Simulation summary

bixbyite In2O3, vacancy-nitrogen pair (Va(O)–N(O)) by PBE0 -> metastable transition level above valence band (+2/+1) 1.32 eV